Calculations on InAlSe2 (C2/c) with r2SCAN+rVV10 yield an electron band mass of 0.24 m₀. With r2SCAN, we obtain for HfRhGe (P-62m, No. 189) a K0 of 192 GPa. Calculations on V4C3As (P63/mmc, No. 194) with r2SCAN yield an electric field gradient (EFG) Vzz at arsenic nuclei of -10.7 ×10²¹ V/m², an asymmetry parameter of the electric field gradient at As of 0.00, a size of the As NMR quadrupolar coupling CQ of 80.4 MHz and a highest pure quadrupole resonance frequency of arsenic of 40.2 MHz. Calculations on Zr3Ga7 (C2/m, No. 12) with r2SCAN yield an interband ε2 averaged over 800–2500 nm of 38. With r2SCAN, we obtain for RhIr8 (I4/mmm, No. 139) an electric field gradient (EFG) Vzz at rhodium nuclei of -0.47 ×10²¹ V/m² and an asymmetry parameter of the electric field gradient at Rh of 0.00. Calculations on C14H22CoN4O12 (P-1, No. 2) with r2SCAN+rVV10 yield an average QTAIM atomic volume of N of 13.7 Å^3, an average QTAIM atomic volume of H of 3.9 Å^3, an average QTAIM atomic volume of Co of 9.5 Å^3, an average QTAIM atomic volume of C of 7.3 Å^3 and an average QTAIM atomic volume of O of 16.8 Å^3. With r2SCAN+rVV10, we obtain for SrAg2GeTe4 (I222, No. 23) a N_4d(EF) of Ag in states/(eV·Ag atom) of 0.023, a N_4d(EF) of Sr in states/(eV·Sr atom) of 0.028, a N_4s(EF) of Ge in states/(eV·Ge atom) of 0.058, a N_4p(EF) of Ge in states/(eV·Ge atom) of 0.008, a N_5s(EF) of Te in states/(eV·Te atom) of 0.001 and a N_5p(EF) of Te in states/(eV·Te atom) of 0.068. With r2SCAN, we obtain for K2CdNpO6 (Fm-3m, No. 225) a cell volume per atom of 15.1 Å³/atom.